Crystal	Space group	System	Theory	Remark	Result
O vacancy with added 2 H near the interface of SiO2 on the polar faces of 4H-SiC	-	3.1 Å deep in amorphous SiO2 measured from interface 1, SiO2 on the (0001) Si face of 4H-SiC	HSE06	one site in one model; the passivant doesn't stay bonded at the defect	net spin magnetic moment in charge state +3 1 Bohr magnetons; highest Hirshfeld atomic spin density, on Si, q = +3 0.62 Bohr magnetons
amorphous InGaO_x (In/Ga = 3/1)	-	O atom (bonded to 4 In; 3.13 Å from the defect) at an O vacancy (charge +2; the missing O was bonded to 3 In and 1 Ga; nearest metals In at 2.1 Å, Ga at 2.4 Å, In at 2.5 Å, In at 2.7 Å and Ga at 3.3 Å)	LAK on r2SCAN geometries	such values missed their lab check; a learned potential made the glass	C_Q(¹⁷O) -2.79 MHz
cluster of 2 Sb atoms on adsorbate-free Ge(100) in the p(2×2) buckled-dimer reconstruction	-	without surface reaction	HSE06+D3(BJ)//r2SCAN+rVV10	the same calculation in r2SCAN+rVV10 missed its lab check	energy of the non-flat (heaped or upright) geometry referenced to the flat-lying geometry 2.84 eV
diamond cubic elemental silicon	No. 227	Se_Si-Ge_Si associate, total spin moment of 1 μB in the +1 charge state and 0 μB in the 0 charge state	r²SCAN	such values missed their lab check	E_rel (q = +1, from the q = 0 geometry) 0.02 eV; SHR in charge state +1, from the geometry of charge state 0 0.47; effective vibrational quantum ħΩ at charge +1 along the generalized coordinate Q between charge states +1 and 0 34 meV; E_rel (q = 0, from the q = +1 geometry) 0.02 eV; SHR in charge state 0, from the geometry of charge state +1 0.46; effective vibrational quantum ħΩ at charge 0 along the generalized coordinate Q between charge states +1 and 0 33 meV
one H atom captured in an O vacancy in a-InGaZnO_x (In:Ga:Zn = 4:2:3)	-	average over sites	HSE06 + transition-state theory with r2SCAN prefactors	a learned potential made the glass; not checked against measurements; in r2SCAN it would probably ionise first at some sites	log10 of the jump rate in Hz at 100 °C, lowest-barrier H hop between metal neighbours, charge state +1 -9.6; log10 of the jump rate in Hz at 250 °C, lowest-barrier H hop between metal neighbours, charge state +1 -3.0; log10 of the jump rate in Hz at 400 °C, lowest-barrier H hop between metal neighbours, charge state +1 0.6
gaseous Mn(iPr-amd)2	-	name: bis(N,N'-diisopropylacetamidinato)manganese	G0W0@ωB97X-D3(BJ)//ωB97X-D3(BJ)	not checked against measurements	binding energy of occupied level 25 counted down from the HOMO, degenerate levels counted once 14.1 eV; binding energy of occupied level 26 counted down from the HOMO, degenerate levels counted once 14.4 eV; binding energy of occupied level 27 counted down from the HOMO, degenerate levels counted once 15.0 eV; binding energy of occupied level 28 counted down from the HOMO, degenerate levels counted once 15.7 eV; binding energy of occupied level 29 counted down from the HOMO, degenerate levels counted once 16.4 eV; binding energy of occupied level 30 counted down from the HOMO, degenerate levels counted once 17.0 eV
Al2SbAs	No. 115	C_As center, ordered alloy, at the chemical-potential limit that minimizes the defect formation energy, μ_C = 0 eV and μ_As = -0.82 eV referenced to the elements	r2SCAN+rVV10 with HSE06 band edges	not checked against measurements	defect formation energy of the -1 charge state for EF at the valence band edge 2.12 eV; defect formation enthalpy with the Fermi energy at midgap 1.45 eV
pristine Cu(111)	-	N atom (bonded to 2 C and Hf; N-C 1.45 to 1.46 Å, N-Hf 2.06 Å) of intact adsorbed Hf(NEtMe)4, adsorption density 0.67 nm⁻²	PBEsol ΔSCF on r2SCAN+rVV10 geometries	its lab check passed, but had no case like this; the hole is probably overscreened in this small cell; a charge-transfer final state, so the main line may lie higher	N 1s core-level binding energy relative to EF (calibrated against one experimental peak) 398.06 eV
amorphous In-Ga oxide (In:Ga = 1:1)	-	O atom (bonded to 4 In; 3.08 Å from the defect) at interstitial H (charge -1; as a hydroxyl; nearest metals Ga at 2.3 Å, Ga at 2.5 Å, In at 2.5 Å, In at 3.2 Å and In at 3.2 Å)	LAK on r2SCAN geometries	such values missed their lab check; a learned potential made the glass; metals trap two of the electrons, and in HSE06 such forms are almost never as stable as charge +1; includes a lasting rearrangement of the glass; the sign means little, as η is near 1	C_Q(¹⁷O) -2.79 MHz
reaction Ti(CH3CH(CH3)O)* → Ti(CH3CH(CH2)O)* + H* on Si/Ti-terminated Ti5Si3(0001)	-	-	harmonic transition-state theory on rev-vdW-DF2	this method missed its lab check on barriers; the program warned about an electronic state	log10(kf/s⁻¹) at 200 °C 7.6; log10(kf/s⁻¹) at 300 °C 8.4; log10(kf/s⁻¹) at 400 °C 9.0; base-10 logarithm of the per-site reverse rate constant in s⁻¹ at 300 °C and unit coverages -5.1
gaseous WFCl5	-	name: pentachlorofluorotungsten	G0W0@ωB97X-D3(BJ)//ωB97X-D3(BJ)	not checked against measurements	binding energy of occupied level 13 counted down from the HOMO, degenerate levels counted once 25.4 eV; binding energy of occupied level 14 counted down from the HOMO, degenerate levels counted once 26.1 eV; binding energy of occupied level 15 counted down from the HOMO, degenerate levels counted once 36.6 eV
pristine Au(111)	-	ordered monolayer of the phosphonic acid C11H25O3P (R-PO(OH)2 → RPO3H* + ½ H2, R = undecyl), 3.92 × 10¹⁴ molecules/cm², 2 per cell	rev-vdW-DF2	without the herringbone reconstruction	gauche defect count of the molecular tails 0 per cell; average number of bonds to the surface 2 per molecule; avg. bond length, adsorbate O to substrate Au 2.30 Å
Al(hfac)(CH3)2 adsorbed on Al/Cu-terminated η2-CuAl(001) (axes b < c < a)	-	hfac: hexafluoroacetylacetonate	detailed balance with unit sticking on rev-vdW-DF2	this method missed its lab check on binding energies	log10 of the desorption rate constant in s⁻¹ at 200 °C -9.0; log10 of the desorption rate constant in s⁻¹ at 300 °C -3.9; log10 of the desorption rate constant in s⁻¹ at 400 °C -0.4
layered hexagonal (held flat) AlN with C on 4.17% of the anion sites and O on 4.17% of the anion sites	-	Al48C2N44O2 supercell, zero stress	HSE06 on r2SCAN+rVV10 geometries	not checked against measurements	E_VBM − E_VBM(wurtzite), aligned at the anions 0.65 eV; conduction band minimum relative to that of the wurtzite phase, anion-aligned 0.39 eV
H-saturated diamond(111) with a single H bonded to each surface C atom	-	ordered monolayer of the alkene C12H7F17 (C-H* + R-CH=CH2 → C-CH2CH2R*, R = 1H,1H,2H,2H-perfluorodecyl), 2.61 × 10¹⁴ molecules/cm², 1 per cell	rev-vdW-DF2	-	gauche defect count of the molecular tails 0 per cell; average number of bonds to the surface 1 per molecule; bond length from the molecule's C to the surface's C 1.58 Å
a-InGaZnO (In:Ga:Zn = 10:1:1)	-	O atom (bonded to 3 In; to 3 In and 1 Zn without the defect; 2.25 Å from the defect) at an O vacancy (charge +2; the missing O was bonded to 4 In; nearest metals In at 2.1 Å, In at 2.4 Å, In at 2.4 Å, In at 2.7 Å and In at 3.6 Å)	r²SCAN	not checked against measurements; a learned potential made the glass; without the cell's charged background, about 0.2 eV higher per unit of positive charge; with the core hole its sign may differ	ΔEB(O 1s, initial state) with respect to the pristine-film O average 0.40 eV; initial-state oxygen 1s core-electron binding energy minus that of the same atom without the defect 0.30 eV